DFT results

[detailed balance with unit sticking on r2SCAN+rVV10//rev-vdW-DF2] CH3CCC(CH3)O adsorbed on Ru/Si-terminated CsCl-type RuSi(110) (remark: the same calculation in rev-vdW-DF2 missed its lab check on binding energies): log10 of the desorption rate constant in s⁻¹ (200 °C) = -7.9, log10 of the desorption rate constant in s⁻¹ (300 °C) = -3.0, log10 of the desorption rate constant in s⁻¹ (400 °C) = 0.4
[detailed balance with unit sticking on optB88-vdW//rev-vdW-DF2] NCCHO adsorbed on Cu(111) (remark: the same calculation in rev-vdW-DF2 missed its lab check on binding energies): log10 of the desorption rate constant in s⁻¹ (200 °C) = 10.2, log10 of the desorption rate constant in s⁻¹ (300 °C) = 11.3, log10 of the desorption rate constant in s⁻¹ (400 °C) = 12.1